Calculated properties

defect chalcopyrite ZnGa2Se4 (I-4), +2% biaxial strain in the (001) plane, other dimensions held by DFT-PBEsol -> wavenumber of the lowest-lying optical phonon at the Brillouin zone centre (negative if imaginary) 76.76 cm^-1, ⟨ε<sub>∞</sub>⟩ 7.853, zero-frequency electronic refractive index (directional average) 2.802